Computed values

LAK on r2SCAN geometries run on S-substituted InN (P63mc, N-site dopant fraction 6.25%, dopant concentration 2.0×10²¹ cm⁻³), periodically repeated neutral dopants, lattice constants fixed at the undoped r2SCAN values, no SOC (remark: not checked against measurements) finished: dopant scattering potential for electrons (rms matrix element times cell volume, between states 0.55 Å⁻¹ apart and 1.44 eV from the band edge) = 34 eV Å³
TASK on r2SCAN geometries run on In2O3 (Ia-3) with H on 1.04% of the O sites (4.8×10²⁰ cm⁻³), periodic array of neutral dopants, at the undoped r2SCAN lattice, no spin-orbit coupling (remark: not checked against measurements) finished: dopant scattering potential for electrons (rms matrix element times cell volume, between states 0.54 Å⁻¹ apart and 0.99 eV from the band edge) = 150 eV Å³
LAK on r2SCAN geometries run on thallium-doped In2O3 (Ia-3) containing 4.8×10²⁰ cm⁻³ of substitutional Tl_In (1.56% of that sublattice), periodically repeated neutral dopants, site with 6 O neighbors and point symmetry 2, r2SCAN lattice constants of the pristine host, no SOC (remark: not checked against measurements; another form is close in energy, and other methods may prefer it) finished: dopant scattering potential for electrons (rms matrix element times cell volume, between states 0.54 Å⁻¹ apart and 0.99 eV from the band edge) = 100 eV Å³
r²SCAN run on InGaZnO4 (R3m) with Se on 11.1% of the Ga sites (1.4×10²¹ cm⁻³), crystal with Ga and Zn in separate layers, periodic array of neutral dopants, at the undoped r2SCAN lattice, site symmetry m, no spin-orbit coupling (remark: not checked against measurements; another form is close in energy, and other methods may prefer it) finished: dopant scattering potential for electrons (rms matrix element times cell volume, between states 0.73 Å⁻¹ apart and 1.51 eV from the band edge) = 100 eV Å³
TASK on r2SCAN geometries run on GaN (P63mc) with P on 6.25% of the N sites (2.7×10²¹ cm⁻³), periodic array of neutral dopants, at the undoped r2SCAN lattice, no spin-orbit coupling (remark: not checked against measurements) finished: dopant scattering potential for electrons (rms matrix element times cell volume, between states 0.61 Å⁻¹ apart and 1.21 eV from the band edge) = 45 eV Å³
HSE06 on r2SCAN geometries run on InP (F-43m) with 6.25% of the In atoms replaced by Al (1.2×10²¹ cm⁻³), periodically repeated neutral impurity, at the pure host's r2SCAN+rVV10 lattice constants, SOC not included (remark: not checked against measurements) finished: dopant scattering potential for electrons (rms matrix element times cell volume, between states 1.07 Å⁻¹ apart and 0.81 eV from the band edge) = 11 eV Å³
LAK on r2SCAN geometries run on As-doped InP (F-43m, 6.1×10²⁰ cm⁻³, 3.12% of P sites substituted), periodically repeated neutral impurity, at the pure host's r2SCAN+rVV10 lattice constants, SOC not included (remark: not checked against measurements) finished: dopant scattering potential for electrons (rms matrix element times cell volume, between states 0.93 Å⁻¹ apart and 0.90 eV from the band edge) = 14 eV Å³
TASK on r2SCAN geometries run on InP (F-43m) with 6.25% of the In atoms replaced by B (1.2×10²¹ cm⁻³), periodically repeated neutral impurity, at the pure host's r2SCAN+rVV10 lattice constants, SOC not included (remark: not checked against measurements) finished: dopant scattering potential for electrons (rms matrix element times cell volume, between states 1.07 Å⁻¹ apart and 0.81 eV from the band edge) = 48 eV Å³
TASK on r2SCAN geometries run on Pmc21 MgZnO2 doped with 1.3×10^21 cm^-3 Ga on Zn sites (6.25% substitution), ordered alloy, periodic dopants in charge state q = 0, undoped lattice parameters from r2SCAN, w/o SOC (remark: not checked against measurements) finished: dopant scattering potential for electrons (rms matrix element times cell volume, between states 0.74 Å⁻¹ apart and 1.26 eV from the band edge) = 58 eV Å³
TASK on r2SCAN geometries run on β-Ga2O3 (C2/m) with Y on 1.67% of the Ga sites (6.3×10²⁰ cm⁻³), periodic array of neutral dopants, site beside 6 O, at the undoped r2SCAN lattice, no spin-orbit coupling (remark: not checked against measurements) finished: dopant scattering potential for electrons (rms matrix element times cell volume, between states 0.56 Å⁻¹ apart and 0.92 eV from the band edge) = 32 eV Å³
TASK on r2SCAN geometries run on BP (F-43m) with Sn on 6.25% of the B sites (2.7×10²¹ cm⁻³), periodic array of neutral dopants, at the undoped r2SCAN lattice, no spin-orbit coupling (remark: not checked against measurements) finished: dopant scattering potential for electrons (rms matrix element times cell volume, between states 1.39 Å⁻¹ apart and 0.10 eV from the band edge) = 110 eV Å³
r²SCAN run on ZnO (space group P6_3mc) doped with 5.9×10²⁰ cm⁻³ of Sc replacing 1.39% of the Zn atoms, periodically repeated neutral dopants, lattice constants fixed at the undoped r2SCAN values, no SOC (remark: not checked against measurements) finished: dopant scattering potential for electrons (rms matrix element times cell volume, between states 0.40 Å⁻¹ apart and 0.54 eV from the band edge) = 17 eV Å³
r²SCAN run on CdSe:Al (wurtzite, P63mc) with Al_Cd on 6.25% of the Cd sublattice, 1.1×10²¹ cm⁻³, periodically repeated neutral impurity, at the pure host's r2SCAN+rVV10 lattice constants, SOC not included (remark: not checked against measurements) finished: dopant scattering potential for electrons (rms matrix element times cell volume, between states 0.45 Å⁻¹ apart and 0.98 eV from the band edge) = 88 eV Å³
LAK on r2SCAN geometries run on c-BN:S (F-43m) with S_N on 6.25% of N sites, 5.3×10²¹ cm⁻³, periodically repeated neutral dopants, lattice constants fixed at the undoped r2SCAN values, no SOC (remark: not checked against measurements) finished: dopant scattering potential for electrons (rms matrix element times cell volume, between states 1.74 Å⁻¹ apart and 0.00 eV from the band edge) = 14 eV Å³
LAK on r2SCAN geometries run on InAs (F-43m) with Tl on 1.56% of the In sites (2.8×10²⁰ cm⁻³), periodic array of neutral dopants, at the undoped r2SCAN+rVV10 lattice, no spin-orbit coupling (remark: not checked against measurements) finished: dopant scattering potential for electrons (rms matrix element times cell volume, between states 0.45 Å⁻¹ apart and 1.25 eV from the band edge) = 80 eV Å³
r²SCAN run on SiC (polytype 3C, space group F-43m, dopant S, C-site dopant occupancy 3.12%, concentration 1.5×10²¹ cm⁻³), periodically repeated neutral dopants, lattice constants fixed at the undoped r2SCAN values, no SOC (remark: not checked against measurements) finished: dopant scattering potential for electrons (rms matrix element times cell volume, between states 1.44 Å⁻¹ apart and 0.00 eV from the band edge) = 110 eV Å³